Computed values

At the r2SCAN level, SrCu2Ga2 (P4/nmm) shows a shear modulus of 23.6 GPa, an E-modulus of 63.5 GPa, a Poisson's coefficient ν of 0.35 and an AU of 1.0.
At the r2SCAN level, La2YPd4Ge3 (P-4m2) shows a shear modulus of 19.6 GPa and an AU of 1.2.
According to r2SCAN, Ti3PtO (I4/mcm, No. 140) has a shear modulus of 48.1 GPa, an E-modulus of 133 GPa, a Poisson's coefficient ν of 0.39 and an AU of 1.2.
According to r2SCAN, HfMnIr2 (Fm-3m) has a shear modulus of 61.2 GPa, an E-modulus of 168 GPa and an AU of 5.3.
At the r2SCAN+U level, HoVO3 (P2_1/c, No. 14) shows a shear modulus of 96.2 GPa, an E-modulus of 250 GPa, a Poisson's coefficient ν of 0.30, a mass per unit volume of 7.90 g/cm3, a bulk modulus under hydrostatic loading of 203 GPa and an AU of 0.15.
According to r2SCAN, SrRh2SnP (P4/nmm, No. 129) has a shear modulus of 39.7 GPa, an E-modulus of 107 GPa, a Poisson's coefficient ν of 0.35, a bulk modulus under hydrostatic loading of 114 GPa and an AU of 0.59.
At the r2SCAN level, Ti4CoNi (F-43m) shows a shear modulus of 44.3 GPa and an AU of 0.25.
At the r2SCAN level, SrPd2GaSn (P4/nmm, No. 129) shows a shear modulus of 13.9 GPa, an E-modulus of 39.4 GPa, a Poisson's coefficient ν of 0.42 and an AU of 2.3.
According to r2SCAN+U+rVV10, Ni(CO3)(O2) (P1, No. 1) has a shear modulus of 21.2 GPa, an E-modulus of 53.4 GPa, a Poisson's coefficient ν of 0.26, a mass per unit volume of 3.18 g/cm3, a bulk modulus under hydrostatic loading of 26.5 GPa and an AU of 5.1.